Formula	System	Method	Remark	Result
bare monoclinic ZrO2(-111)	Si atom (in C3H9OSi; bonded to O and 3 C) of reacted SiMe3(OH) (split into C3H9OSi (on Zr) and H (on O)), coverage 0.75 per nm²	r²SCAN+rVV10	other products may be lower	silicon–oxygen bond length 1.64 Å; d_min(Si–C) 1.86 Å; Si-C bond length (max) 1.88 Å; height h above the top non-H atom of the adsorbate-free slab 2.1 Å
Si(100)-2×1 surface saturated with H–Si–Si–OH dimers, all oriented the same way within a row	surface Si atom (bonded to O and 2 Si, and to O of the adsorbate; 1.5 Å below the adsorbate-free surface's top heavy atom) beside reacted SO2 (inserted into a surface Si-Si bond), surface coverage 0.85 nm⁻²	r²SCAN+rVV10	the surface is metastable, as it has a lower form; other products may be lower	silicon–oxygen bond length 1.65 Å; length of the shortest silicon–silicon bond 2.34 Å; max. Si-Si bond distance 2.35 Å; Si–O bond length to the adsorbate 1.69 Å